DFT results

When CdAuLa (space group P-62m) (cell and coordinates from the r²SCAN meta-GGA) is calculated with r²SCAN + Boltzmann transport with a constant relaxation time (remark: this method missed its lab check on Hall coefficients for a constant mean free path; a component's sign depends on the scattering that is assumed), the ordinary weak-field Hall coefficient at 295 K (negative if electron-like) (field along a) is 1.15 ×10⁻¹⁰ m³/C, the ordinary weak-field Hall coefficient at 295 K (negative if electron-like) (field along c) is 7.42 ×10⁻¹⁰ m³/C and the ordinary weak-field Hall coefficient at 295 K (negative if electron-like) (averaged over directions) is 3.24 ×10⁻¹⁰ m³/C. When Pd3B (space group Pnma) (relaxed using the r2SCAN functional, c the shortest axis and b the longest) is calculated with r²SCAN + SOC + Boltzmann transport with a constant mean free path (remark: the same calculation in r2SCAN missed its lab check), the ordinary weak-field Hall coefficient at 295 K (negative if electron-like) (field along a) is 0.571 ×10⁻¹⁰ m³/C, the ordinary weak-field Hall coefficient at 295 K (negative if electron-like) (field along b) is 0.892 ×10⁻¹⁰ m³/C, the ordinary weak-field Hall coefficient at 295 K (negative if electron-like) (field along c) is -5.37 ×10⁻¹⁰ m³/C and the ordinary weak-field Hall coefficient at 295 K (negative if electron-like) (averaged over directions) is -1.30 ×10⁻¹⁰ m³/C. We ran r²SCAN + SOC + Boltzmann transport with a constant mean free path on TaPbSe2 (space group P-6m2) (cell and coordinates from the r²SCAN meta-GGA) (remark: the same calculation in r2SCAN missed its lab check; the lattice has imaginary phonons at 295 K in one or more functionals; a component's sign depends on the scattering that is assumed; so anisotropic that a polycrystal's value can lie far from the mean) and found that its ordinary weak-field Hall coefficient at 295 K (negative if electron-like) (field along a) is 6.51 ×10⁻¹⁰ m³/C, its ordinary weak-field Hall coefficient at 295 K (negative if electron-like) (field along c) is 2.00 ×10⁻¹⁰ m³/C and its ordinary weak-field Hall coefficient at 295 K (negative if electron-like) (averaged over directions) is 5.01 ×10⁻¹⁰ m³/C. When lithium monoboride (space group P6_3/mmc) (cell and coordinates from the r²SCAN meta-GGA) is calculated with PBEsol + Boltzmann transport with a constant mean free path (remark: the same calculation in r2SCAN missed its lab check; the lattice has imaginary phonons at 295 K in one or more functionals; the mean Hall coefficient's sign depends on the scattering that is assumed; so anisotropic that a polycrystal's value can lie far from the mean), the ordinary weak-field Hall coefficient at 295 K (negative if electron-like) (field along a) is -5.71 ×10⁻¹⁰ m³/C, the ordinary weak-field Hall coefficient at 295 K (negative if electron-like) (field along c) is -0.229 ×10⁻¹⁰ m³/C and the ordinary weak-field Hall coefficient at 295 K (negative if electron-like) (averaged over directions) is -3.88 ×10⁻¹⁰ m³/C. When ScHCl (space group R-3m) (cell and coordinates from the r²SCAN meta-GGA) is calculated with PBEsol + Boltzmann transport with a constant relaxation time (remark: the same calculation in r2SCAN missed its lab check on Hall coefficients for a constant mean free path; without dispersion, so weakly bound layers or chains may lie too far apart; a component's sign depends on the scattering that is assumed; so anisotropic that a polycrystal's value can lie far from the mean; numerically unsure, as it hardly conducts in one direction), the ordinary weak-field Hall coefficient at 295 K (negative if electron-like) (field along a) is -32.0 ×10⁻¹⁰ m³/C, the ordinary weak-field Hall coefficient at 295 K (negative if electron-like) (field along c) is 20.1 ×10⁻¹⁰ m³/C and the ordinary weak-field Hall coefficient at 295 K (negative if electron-like) (averaged over directions) is -14.7 ×10⁻¹⁰ m³/C. When full-Heusler SnPd2Y (cell and coordinates from the r²SCAN meta-GGA) is calculated with HSE06 + Boltzmann transport with a constant mean free path (remark: the same calculation in r2SCAN missed its lab check; the lattice has imaginary phonons at 295 K in one or more functionals), the ordinary weak-field Hall coefficient at 295 K (negative if electron-like) is 3.58 ×10⁻¹⁰ m³/C. When Zr2SbP (space group P6_3/mmc) (cell and coordinates from the r²SCAN meta-GGA) is calculated with HSE06 + Boltzmann transport with a constant relaxation time (remark: the same calculation in r2SCAN missed its lab check on Hall coefficients for a constant mean free path), the ordinary weak-field Hall coefficient at 295 K (negative if electron-like) (field along a) is -11.7 ×10⁻¹⁰ m³/C, the ordinary weak-field Hall coefficient at 295 K (negative if electron-like) (field along c) is -7.32 ×10⁻¹⁰ m³/C and the ordinary weak-field Hall coefficient at 295 K (negative if electron-like) (averaged over directions) is -10.2 ×10⁻¹⁰ m³/C. When CrSi2-type niobium digermanide (cell and coordinates from the r²SCAN meta-GGA) is calculated with r²SCAN + SOC + Boltzmann transport with a constant relaxation time (remark: the same calculation in r2SCAN missed its lab check on Hall coefficients for a constant mean free path), the ordinary weak-field Hall coefficient at 295 K (negative if electron-like) (field along a) is 1.69 ×10⁻¹⁰ m³/C, the ordinary weak-field Hall coefficient at 295 K (negative if electron-like) (field along c) is 0.598 ×10⁻¹⁰ m³/C and the ordinary weak-field Hall coefficient at 295 K (negative if electron-like) (averaged over directions) is 1.32 ×10⁻¹⁰ m³/C. We ran PBEsol + Boltzmann transport with a constant relaxation time on alpha-gold monoselenide (space group C2/m) (structure optimized with r2SCAN, axes chosen so that a > c > b) (remark: the same calculation in r2SCAN missed its lab check on Hall coefficients for a constant mean free path; without dispersion, so weakly bound layers or chains may lie too far apart; a component's sign depends on the scattering that is assumed; so anisotropic that a polycrystal's value can lie far from the mean; numerically unsure, as it hardly conducts in one direction) and found that its ordinary weak-field Hall coefficient at 295 K (negative if electron-like) (averaged over directions) is -37.2 ×10⁻¹⁰ m³/C. We ran r²SCAN + Boltzmann transport with a constant mean free path on half-Heusler NiMgSb (cell and coordinates from the r²SCAN meta-GGA) (remark: this method missed its lab check) and found that its ordinary weak-field Hall coefficient at 295 K (negative if electron-like) is 2.18 ×10⁻¹⁰ m³/C. When Pd2YSi (space group Pnma) (crystal structure from r²SCAN, lattice constants ordered c < b < a) is calculated with r²SCAN + SOC + Boltzmann transport with a constant relaxation time (remark: the same calculation in r2SCAN missed its lab check on Hall coefficients for a constant mean free path; so anisotropic that a polycrystal's value can lie far from the mean), the ordinary weak-field Hall coefficient at 295 K (negative if electron-like) (field along a) is -12.1 ×10⁻¹⁰ m³/C, the ordinary weak-field Hall coefficient at 295 K (negative if electron-like) (field along b) is 3.15 ×10⁻¹⁰ m³/C, the ordinary weak-field Hall coefficient at 295 K (negative if electron-like) (field along c) is -7.10 ×10⁻¹⁰ m³/C and the ordinary weak-field Hall coefficient at 295 K (negative if electron-like) (averaged over directions) is -5.35 ×10⁻¹⁰ m³/C. When SnPtY (space group Pnma) (at the r2SCAN equilibrium geometry, lattice constants ordered b < a < c) is calculated with PBEsol + Boltzmann transport with a constant mean free path (remark: the same calculation in r2SCAN missed its lab check; a component's sign depends on the scattering that is assumed; so anisotropic that a polycrystal's value can lie far from the mean), the ordinary weak-field Hall coefficient at 295 K (negative if electron-like) (field along a) is 5.54 ×10⁻¹⁰ m³/C, the ordinary weak-field Hall coefficient at 295 K (negative if electron-like) (field along b) is -2.22 ×10⁻¹⁰ m³/C, the ordinary weak-field Hall coefficient at 295 K (negative if electron-like) (field along c) is 2.56 ×10⁻¹⁰ m³/C and the ordinary weak-field Hall coefficient at 295 K (negative if electron-like) (averaged over directions) is 1.96 ×10⁻¹⁰ m³/C.